Simulation summary

Compound; Space group; Theory; Result
trigonal MgFeIrO₆; P-31c; r2SCAN+U; DOS at the Fermi level (SOC included) 0.35 per eV per atom
tetragonal AgCuHgGeSe₄; I-4; r2SCAN+rVV10; DOS at the Fermi level (SOC included) 0.00 per eV per atom
BiNiTeO6; P-31c; r2SCAN+U; DOS at the Fermi level (SOC included) 0.21 per eV per atom
orthorhombic Hg₄Se₃S; Pmn2₁; r2SCAN+rVV10; DOS at the Fermi level (SOC included) 0.001 per eV per atom
tetragonal SrIr₂As₂; I4/mmm; r2SCAN meta-GGA; DOS at the Fermi level (SOC included) 0.43 per eV per atom
tetragonal Hg₄Te₃S; P-4m2; r2SCAN+rVV10; DOS at the Fermi level (SOC included) 0.00 per eV per atom
triclinic CuPt₂F₁₂; P-1; r2SCAN+rVV10; "DOS at the Fermi level (SOC included) 0.53 per eV per atom; E_coh (SOC) 3.25 eV per atom"
orthorhombic Ag₂HgSnSe₂S₂; Fmm2; r2SCAN+rVV10; DOS at the Fermi level (SOC included) 0.001 per eV per atom
tetragonal TaP; I4₁md; r2SCAN meta-GGA; "DOS at the Fermi level (SOC included) 0.04 per eV per atom; E_coh (SOC) 6.48 eV per atom"
tetragonal Ti₄TaC₅; I4/m; r2SCAN meta-GGA; "DOS at the Fermi level (SOC included) 0.20 per eV per atom; E_coh (SOC) 7.39 eV per atom"
Cu2HgSnTe3Se; Cm; r2SCAN+rVV10; DOS at the Fermi level (SOC included) 0.02 per eV per atom
orthorhombic ScPtP; Pnma; r2SCAN meta-GGA; "DOS at the Fermi level (SOC included) 0.05 per eV per atom; E_coh (SOC) 5.52 eV per atom"